Simulation summary

At the r2SCAN meta-GGA level, an O atom (bonded to 2 Ga and 1 Zn; 3.06 Å from the defect) at an O vacancy (charge +2; the missing O was bonded to 3 Ga; nearest metals Ga at 2.3 Å, Ga at 2.3 Å, Ga at 2.9 Å, Zn at 3.0 Å and Ga at 3.0 Å) in amorphous In-Ga-Zn-O (In:Ga:Zn = 1:4:1) (remark: such values missed their lab check; a learned potential made the glass; includes a lasting rearrangement of the glass; the sign means little, as η is near 1) shows a C_Q(¹⁷O) of -4.77 MHz and a quadrupole asymmetry parameter η of 0.94.
At the DD-r2SCAN level, a $\mathrm{F_{C}}$ center in 3C-SiC (F$\bar{4}$3m, No. 216) (M$_{tot}$ = 1 μ_B at q = +2, M$_{tot}$ = 0 μ_B at q = +1) shows a double donor level (+2/+1) above E$_v$ of 1.33 eV and a double donor level (+2/+1) below E$_c$ of 1.27 eV.
At the LAK on r2SCAN geometries level, a Zn atom (bonded to 5 O; 3.23 Å from the defect) at interstitial H (charge -1; as H on metal; nearest metals Ga at 1.6 Å, Zn at 2.5 Å, Zn at 3.0 Å, Zn at 3.1 Å and Zn at 3.2 Å) in amorphous Ga-Zn-O with Ga:Zn = 2:1 (remark: such values missed their lab check; a learned potential made the glass; usually not the lowest form at this charge) shows a ⁶⁷Zn quadrupolar coupling constant C_Q of 17.3 MHz.
According to r2SCAN-D4/SMD//B3LYP-D4 with no outer waters and a literature proton hydration energy, aqueous [WOCl$_2$(OH)$_2$(H$_2$O)]⁻ + e⁻ = [WCl$_2$(OH)$_4$]²⁻ (remark: the same calculation in ωB97M-V/SMD missed its lab check; the method's mean absolute error on like measurements is 0.26 V) has an E⁰ vs. standard hydrogen electrode of -1.51 V.
At the HSE06-D3(BJ)//r2SCAN+rVV10 level, the reaction Hf(py)* + 4 F* → Hf vacancy + HfF4(py)(g) (py = pyridine) at a top Hf atom (originally bonded to 6 F; already out on the surface, 6.3 Å from its lattice site) on fluorine-terminated m-HfO$_2$($\bar{1}$11) with a F surface density of 18.3 nm⁻² (rebuilt surface, 1.31 nm² simulation cell) (remark: not checked against measurements; the surface has many rebuilt forms, and lower ones may exist; the surface is metastable, as it has a lower form) shows an E$_{des}$ of the etch product of 3.09 eV.
At the HSE06 hybrid DFT level, the $\mathrm{Vac_{O}}$–$\mathrm{Vac_{Si}}$ pair in Si$_2$N$_2$O (Cmc2$_1$, No. 36) (most stable configuration of each charge state) (remark: the spin is unsure; the supercell may bias an open shell's anisotropy; not checked against measurements) shows a (0/-1) charge transition level above the VBM at -1.5% hydrostatic volume change of 2.341 eV, a (0/-1) charge transition level above the VBM at +1.5% hydrostatic volume change of 2.247 eV, a (0/-1) charge transition level above the VBM at -2% biaxial strain in the (001) plane of 2.538 eV, a (0/-1) charge transition level above the VBM at +2% biaxial strain in the (001) plane of 2.127 eV, a Fermi level above E$_V$ at which the stable charge state changes between 0 and -1, at -1% strain under uniaxial stress along [100] of 2.305 eV and a Fermi level above E$_V$ at which the stable charge state changes between 0 and -1, at +1% strain under uniaxial stress along [100] of 2.275 eV.
At the PBEsol ΔSCF on r2SCAN geometries level, a Ti atom (bonded to 1 O at 2.15 Å, 1 C at 2.15 Å, 1 B at 2.23 Å and 2 Al at 2.78 to 2.88 Å; bonded to the added B; in the electrode's outer plane) at interstitial B (0.6 Å outside the electrode's outer plane) in a stack of monoclinic HfO2(001) between Ti3AlC(001) electrodes (remark: atoms' shifts narrowly missed their lab check; one small model of the interface; the stack's own moments are left out) shows a XPS binding-energy shift of Ti 2p from the same atom's defect-free value of -0.04 eV, a contribution of initial-state effects to the titanium 2p XPS shift compared with the same atom without the defect of -0.21 eV and a Ti 2p chemical shift due to final-state effects, relative to the same atom in the defect-free system of 0.17 eV.
According to r2SCAN meta-GGA, Pca2₁ Hf$_{0.75}$Zr$_{0.25}$O$_2$ with 6.25% Ga on cation sites, compensated by vacancies on 1.56% of O sites (zero stress, single Hf$_{23}$Zr$_7$Ga$_2$O$_{63}$ SQS, homogeneous polarization switching via Pbcm, O ions crossing the cation planes) (remark: the same calculation in r2SCAN+rVV10 missed its lab check; real films switch at far lower fields) has an intrinsic coercive field from the maximum slope of the switching path, forward of 17.4 MV/cm and an intrinsic switching field from the maximum slope of the energy path, backward of 16.3 MV/cm.
According to r2SCAN+rVV10, ZrCp(NMe2)3 adsorbed on Si(111), with one Cl on each top Si atom (adsorbed without dissociation, 0.87/nm²) (remark: the gap nearly closes, so it's sensitive to the cell and method) has an E$_{def}$(surface) of 0.00 eV, an adsorbate strain energy (distortion/interaction analysis) of 0.03 eV, an interaction term of the adsorption energy, with adsorbate and surface in their deformed geometries of -0.61 eV and a nonlocal correlation contribution to the adsorption energy (dispersion) of -0.49 eV.
At the r2SCAN+rVV10 level, the ligand transfer F* + HBr → Br* + HF, which hands Br to a top Sn atom (originally bonded to 5 O and 1 F) on fluorinated rutile SnO2(110), with 9.3 F per nm² (1.29 nm² cell) (remark: sensitive to the slab's thickness) shows a Bader charge of the reacting Sn at the TS of 2.56 e, a Bader charge of the reacting F at the TS of -0.72 e, a Bader charge of the reacting H at the TS of 0.57 e and a Bader charge of the reacting Br at the TS of -0.45 e.
At the DD-PBE0 on HSE06 geometries level, the $\mathrm{Si_{Al}}$–$\mathrm{Y_{Al}}$ pair in α-Al$_2$O$_3$ (R$\bar{3}$c, No. 167) (charge 0, spin 1/2, about C3 symmetry, nucleus: O with 2 Al at 1.77 to 1.79 Å and 1 Y at 2.17 Å, 2.35 Å from the atom with the most spin, mean of 3 alike) (remark: this charge is never the stable one) shows an isotropic ¹⁷O HFCC of -85.0 MHz, an anisotropic part b of the ¹⁷O hyperfine interaction (A∥ = a$_{iso}$ + 2b) of -15.7 MHz, a nuclear quadrupole coupling constant of ¹⁷O of -3.19 MHz and an integrated spin magnetization in the atom's Voronoi volume of 0.106 electrons.
At the RPBE level, a single Ru adatom at a close-packed step of Au(100) (remark: the same calculation in r2SCAN+rVV10 missed its lab check on metal adatoms; the adatom is metastable, as it's lower once it enters or rearranges the surface) shows an E$_{ads}$(step foot) relative to the gas-phase atom (negative = exothermic) of -3.299 eV.
According to r2SCAN meta-GGA, Cu substituting for Ni at the coincidence interface of NiAl(110) with bcc Ta(110) (one solute atom per 0.70 nm², matched at 2:3 surface cells, rotated by 0°, Ta strained by 0.1% and 0.1%) (remark: not checked against measurements; an idealized interface, with no sites tried inside the Ta; the conductor would break within itself first) has a surface segregation energy of a substitutional solute from bulk NiAl onto the NiAl fracture surface (< 0 when bound) of -0.37 eV.
According to r2SCAN + Kubo-Greenwood on PBEsol geometries, randomly placed W atoms on Al sites in CuAl2 (I4/mcm) (11.9 per 100 lattice sites, or 18% of the Al sites, atoms at rest, averaged over directions) (remark: a cell changed shape, which a film might not allow) has a ρ$_0$ of 126 μΩ cm and a concentration-normalised residual resistivity of the defects of 11 μΩ cm per % of sites.
According to a collision-limit estimate on CCSD(T)//PBE0-D3(BJ), the gas-phase reaction Hf(OMe)3(OSiMe3) → Hf(OMe)3 + OSiMe3 (remark: not checked against measurements) has a log10 of the upper-bound first-order rate constant (s⁻¹) in the high-pressure limit at 200 °C of -43.9, a log10 of the upper-bound first-order rate constant (s⁻¹) in the high-pressure limit at 300 °C of -32.6 and a log10 of the upper-bound first-order rate constant (s⁻¹) in the high-pressure limit at 400 °C of -24.7.
At the LAK on r2SCAN geometries level, an O atom (bonded to 4 Zn; 3.22 Å from the defect) at interstitial H (charge -1; as H on metal; nearest metals Zn at 1.6 Å, Zn at 1.7 Å, Zn at 2.9 Å, Zn at 3.2 Å and Zn at 3.2 Å) in amorphous In-Zn-O with In:Zn = 1:5 (remark: such values missed their lab check; a learned potential made the glass; usually not the lowest form at this charge; includes a lasting rearrangement of the glass; the sign means little, as η is near 1) shows a C_Q(¹⁷O) of -1.17 MHz.
At the r2SCAN meta-GGA level, NbSi2 (P6222) (C40 structure, in shear on (0001) along [01-10], other stresses relaxed) shows a deformation energy (1.4% strain in shear) of 1.3 meV/atom, a deformation energy (3.5% strain in shear) of 8.1 meV/atom, a deformation energy (7% strain in shear) of 32.1 meV/atom, a deformation energy (10.5% strain in shear) of 71.3 meV/atom, a deformation energy (14% strain in shear) of 124.2 meV/atom and a deformation energy (17.5% strain in shear) of 188.0 meV/atom.
At the spin-polarized r2SCAN+rVV10 on geometries relaxed without spin level, a shorted capacitor of tetragonal (P42/nmc) HfO2 (100) between O-ended RuO2(100) electrodes (8 cation planes thick, clamped to the polar phase's lattice, pseudocubic indices, fourfold axis in the plane along the polar phase's long axis, rutile RuO2 strained to fit the film, abrupt single-domain model) (remark: the same calculation in HSE06 missed its lab check; the film's middle turned polar; an electrode reconstructed) shows a Schottky barrier for electrons, averaged over the two electrodes of 3.04 eV and a hole injection barrier averaged over the top and bottom electrodes of 1.93 eV.
According to PBEsol on r2SCAN geometries, Bi substituting for W in amorphous W$_{36}$Si$_{14}$N$_{50}$ (unweighted average over sites) (remark: not checked against measurements; a learned potential made the glass; some hops don't start from their lowest state; sites were chosen for an easy hop of the host's atom) has a jump barrier into an adjacent tungsten vacancy of 1.02 eV.
At the r2SCAN+rVV10 level, the reaction Si-C + HCl → Si-Cl + H-C of one molecule with one Si-C bond in a-SiC:H with 42 at.% H (modeled as Si$_{40}$C$_{44}$H$_{60}$) (d(Si–C) = 1.88 Å, site selected for a low-lying TS, Si attacked (3 C + 1 Si), C leaving (2 H + 2 Si, at 111°, 111° and 112° to the bond)) (remark: the glass is a bond-switching model) shows a change in zero-point energy on forming the prereaction complex from the gas-phase molecule and the empty glass of 0.05 eV, a change in zero-point energy from the isolated gas molecule and empty glass to the transition state of 0.02 eV and a ZPVE contribution to the reaction energy ΔE$_r$ (w.r.t. the gas-phase reactant and guest-free glass) of 0.15 eV.
At the HSE06 ΔSCF level, an added F atom (bonded to 1 Si at 1.61 Å; 0.6 Å into the amorphous SiO2 from the interface) at a Si dangling bond (backed by three Si, a model of the Pb1 centre) with added F (charge 0; at the interface) in a stack of SiO$_2$-covered Si(001) (remark: atoms' shifts narrowly missed their lab check; one small model of the interface) shows a F 1s BE (vs. Si VBM, calibrated to one measured peak) of 684.97 eV.
At the LAK on r2SCAN geometries level, an O atom (bonded to 1 In and 2 Ga at 1.79 to 2.22 Å) in amorphous In-Ga-Zn oxide (In:Ga:Zn = 1:3:2) (defect-free, quenched sample 8) (remark: such values missed their lab check; a learned potential made the glass) shows a C_Q(¹⁷O) of 5.01 MHz.
According to r2SCAN meta-GGA, interstitial O near the interface of amorphous SiO2 on amorphous InGaZnO4 (model 2) (5.2 Å into the amorphous InGaZnO4 from interface 2, bonded to 1 O at charge +2, bonded to 1 Si + 2 Zn at charge -2) (remark: one site in one model; the defect moves or rebonds away from this site; its depth differs with its charge; the same calculation in HSE06 missed its lab check) has a U_eff = E(q+1) + E(q−1) − 2E(q) at q = +1 of 0.36 eV, a U_eff = E(q+1) + E(q−1) − 2E(q) at q = 0 of 0.56 eV and a U_eff = E(q+1) + E(q−1) − 2E(q) at q = -1 of -0.17 eV.
According to optB88-vdW//rev-vdW-DF2, CH$_3$OH(a) → CH$_2$OH(a) + H(a) on Ru(0001) precovered with 1.3 2,4-dimethylpentadienyl/nm² (1.59 nm² cell, dmpd: 2,4-dimethylpentadienyl) (remark: the same calculation in rev-vdW-DF2 missed its lab check on clean surfaces' barriers) has an energy barrier for the surface reaction from the adsorbed initial state of 0.79 eV and a transition-state energy relative to the separately adsorbed products of 0.98 eV.
At the r2SCAN+rVV10 level, the reaction O-Cu(hfac)* + H2 → O-CuH* + Hhfac (co-reactant's ligand exchange; following O-H* + Cu(hfac)2 → O-Cu(hfac)* + Hhfac; the grafted Cu is bonded to one O of the surface) on α-cristobalite SiO2(101) with 4.9 single silanols per nm² (1.63 nm² cell) shows a d(Cu-H) of the new bond, product of 1.48 Å.
According to RPBE//rev-vdW-DF2, the elementary step RhCl(CO)$_2$* + Si* → Rh(CO)$_2$* + SiCl* on Rh(100) (remark: a lower path, on which other bonds change too, may exist) has a transition-state energy relative to the separately adsorbed reactants of 0.64 eV.
At the TASK on r2SCAN+rVV10 geometries level, a slab of Pca2_1 Hf$_{0.5}$Zr$_{0.5}$O$_2$(111) in contact on both sides with the (111) surface of short-circuited platinum electrodes (6 cation planes thick, ordered alloy, fcc Pt strained to fit the film, abrupt single-domain model, polarization counted from cubic fluorite, with 1/2 N added for each outermost cation at its top interface, polarized toward the top interface) (remark: not checked against measurements; an electrode reconstructed) shows an electric field across the film thickness (negative when opposing the polarisation) of -2.3 MV/cm.
At the r2SCAN meta-GGA level, the $\mathrm{Mg_{Hf}}$–$\mathrm{Ta_{Hf}}$ pair in monoclinic HfO$_2$ (most stable configuration of each charge state) (remark: not checked against measurements) shows a relaxation volume for q = -2, E$_F$ at the VBM of 1.1 Å³ and a ΔV$_{rel}$ (q = -2, E$_F$ = E$_C$) of -0.6 Å³.
According to r2SCAN+rVV10, one N atom on free-standing monolayer 1H-WS2 with one S vacancy in the upper face (remark: barely checked against measurements) has an E$_b$ (most stable site, vs. free atom, positive when bound) of 6.17 eV, a deepest-site energy referenced to half the gas-phase N$_2$ energy, negative if favorable of -1.39 eV and an energy of the deepest site relative to adsorption on the pristine sheet of -5.26 eV.
According to HISS, an O vacancy near the interface of Al2SiO5 on GaN(0001) (3.3 Å into the amorphous Al2SiO5 from interface 2, the N face, (000-1), of GaN against Al2SiO5, at a site bonded to 1 Al + 1 Si) (remark: one site in one model; a nearby site is lower; a lower state of another sort isn't counted; includes a wider rearrangement of the stack; a lower structure may be missing; the same calculation in HSE06 missed its lab check) has a U_eff = E(q+1) + E(q−1) − 2E(q) at q = +1 of -1.52 eV.
At the TASK on r2SCAN+rVV10 geometries level, a wurtzite-type Al$_{0.75}$Y$_{0.25}$N(0001) capacitor with C-terminated TaC(111) electrodes at zero bias (ferroelectric: 8 cation layers, single domain, ordering: zigzag minority-cation chains, electrodes: rock-salt TaC strained to the ferroelectric, interfaces: abrupt) (remark: the same calculation in HSE06 missed its lab check; the electrode is strained by up to 6.2%) shows an n-type SBH (polarization away from the interface) of 1.90 eV, an n-type SBH (polarization into the interface) of 2.96 eV, a hole barrier Φ$_h$ at the interface with negative bound polarization charge of 2.40 eV and a φ$_{Bp}$ at the interface where P points from the film into the electrode of 1.34 eV.
At the TASK on r2SCAN geometries level, α-Ga$_2$O$_3$:Cl (R-3c) with Cl_O on 2.08% of O sites, 1.3×10²¹ cm⁻³ (periodically doped with neutral impurities, r2SCAN cell parameters from before doping, excluding SOC) (remark: not checked against measurements) shows a number of free electrons per dopant atom of 1.